{"formula": "O vacancy near the amorphous SiO2/β-Ga2O3(-201) interface", "case": "3.7 Å into β-Ga2O3 from interface 1, site bonded to 3 Ga", "xc": "HISS", "remark": "one site in one model; a metastable level in HSE06; not converged with the cell's size; the same calculation in HSE06 missed its lab check", "thermodynamic transition level ε(+1/0) relative to the β-Ga2O3 VBM [eV]": 3.02}
{"formula": "an O vacancy with added 2 H near the interface of amorphous Al2O3 on β-Ga2O3(-201)", "case": "0.7 Å into the amorphous Al2O3 from interface 2", "xc": "HISS", "remark": "one site in one model; a metastable level in HSE06; the passivant doesn't stay bonded at the defect; its depth differs with its charge; the same calculation in HSE06 missed its lab check", "thermodynamic transition level ε(+4/+3) relative to the β-Ga2O3 VBM [eV]": 4.43, "thermodynamic transition level ε(+3/+2) relative to the β-Ga2O3 VBM [eV]": 2.96}